- CaHgO2 (space group R-3m), (01-12) surface: PET-MAD, on structures that it relaxed and DFT didn't (remark: on (01−12), O next to Ca, H to O) MLIP activation barrier E$_a$ for dissociation of adsorbed H$_2$O at MLIP-optimized geometries 0.63 eV, H$_2$O dissociation TS energy from a machine-learning potential on structures it optimized -0.08 eV, MLIP energy of adjacent coadsorbed H$_2$O fragments (MLIP-relaxed structures) -0.44 eV
- 312 MAX phase Ti$_3$SnC$_2$ (0001) surface: PET-MAD, on structures that it relaxed and DFT didn't (remark: on the Ti side of (0001), next to Ti) MLIP activation barrier E$_a$ for dissociation of adsorbed H$_2$O at MLIP-optimized geometries 0.09 eV, H$_2$O dissociation TS energy from a machine-learning potential on structures it optimized -0.855 eV, MLIP energy of adjacent coadsorbed H$_2$O fragments (MLIP-relaxed structures) -4.50 eV
- Zr-Pt-Ga compound Zr$_4$PtGa (space group I422, tetragonal), (211) surface plane: PET-MAD, on structures that it relaxed and DFT didn't (remark: on the ZrPt side of (211), O nearest to Zr, H to Pt) MLIP activation barrier E$_a$ for dissociation of adsorbed H$_2$O at MLIP-optimized geometries 0.07 eV, H$_2$O dissociation TS energy from a machine-learning potential on structures it optimized -1.16 eV
- Cu-Zr-Sn compound Cu$_2$ZrSn (space group P6$_3$/mmc, hexagonal), (11$\bar{2}$0) surface plane: PET-MAD, on structures that it relaxed and DFT didn't (remark: on (11−20), O next to Zr, H to Cu and Zr) MLIP activation barrier E$_a$ for dissociation of adsorbed H$_2$O at MLIP-optimized geometries 0.60 eV, H$_2$O dissociation TS energy from a machine-learning potential on structures it optimized -0.46 eV, MLIP energy of adjacent coadsorbed H$_2$O fragments (MLIP-relaxed structures) -2.30 eV